crystal & space group & method & orientationally averaged effective hole mass (harmonic average) [m_0] & max. Γ phonon freq. (computed cell) [cm^-1] & energy relative to the composition-weighted average of Hg₃As₂Cl₂ and Hg₃As₂Br₂ in their P1̄ forms [meV atom⁻¹] \\
\hline
Hg₃As₂BrCl & P1, #1 & DFT-LDA & 0.208 & 263.8 & 1.583 \\